First-principles data

| crystal | case | theory | remark | result |
|---|---|---|---|---|
| bare (101) surface of anatase TiO2 | N atom (in C6H14N; bonded to 2 C, and to Ti of the surface) of the adsorbed product of the step SiH3* → SiH2* + H* (earlier: SiH3(NiPr2) dissociates at its bond to NiPr2), at a coverage of 0.86/nm² | r²SCAN+rVV10 | the product may have lower forms | shortest N–C bond 1.47 Å; maximum N–C bond length 1.48 Å; adsorbate–substrate bond distance d(N–Ti) 1.88 Å; perpendicular height above the outermost heavy atom of the adsorbate-free substrate 1.4 Å |
| α-cristobalite SiO2 (101) with silanol number αOH = 4.9 nm⁻² (single silanols) | N atom (in C8H21N2Sn; bonded to 2 C and Sn; accepting an H bond from O; one of 2 alike) of the adsorbed product of the step O-H* + Sn(tBu)(NMe2)3 → O-Sn(tBu)(NMe2)2* + HNMe2, at a coverage of 0.61/nm² | r²SCAN+rVV10 | the product may have lower forms | shortest N–C bond 1.46 Å; maximum N–C bond length 1.47 Å; bond length d(N-Sn) 2.06 Å; H-bond distance as acceptor, measured to the H on the donor O 1.89 Å; perpendicular height above the outermost heavy atom of the adsorbate-free substrate 1.7 Å |
| bare Ge(100) in the p(2×2) buckled-dimer reconstruction | N atom (in C6H18N3Sn; bonded to 2 C and Sn, and to Ge of the surface; one of 2 alike) of reacted Sn(NMe2)4 (split into C6H18N3Sn (on Ge) and C2H6N (on Ge)), at a coverage of 0.78/nm² | r²SCAN+rVV10 | other products may be lower | shortest N–C bond 1.47 Å; maximum N–C bond length 1.48 Å; bond length d(N-Sn) 2.35 Å; adsorbate–substrate bond distance d(N–Ge) 1.99 Å; perpendicular height above the outermost heavy atom of the adsorbate-free substrate 1.3 Å |
| bare (111)-oriented iridium surface | N atom (bonded to 2 C and Hf; one of 2 alike) of intact adsorbed Hf(NEtMe)4, at a coverage of 0.63/nm² | r²SCAN+rVV10 | - | shortest N–C bond 1.45 Å; maximum N–C bond length 1.46 Å; bond length d(N-Hf) 2.06 Å; perpendicular height above the outermost heavy atom of the adsorbate-free substrate 3.8 Å |
| bare TiN (100) substrate | N atom (in C12H29N3Ta; bonded to 2 C and Ta) of the adsorbed product of the step Ta(NtBu)(NEt2)3 → Ta(NtBu)(NEt2)2* + NEt2*, at a coverage of 0.86/nm² | r²SCAN+rVV10 | the product may have lower forms | shortest N–C bond 1.46 Å; maximum N–C bond length 1.47 Å; bond length d(N-Ta) 2.00 Å; perpendicular height above the outermost heavy atom of the adsorbate-free substrate 3.4 Å |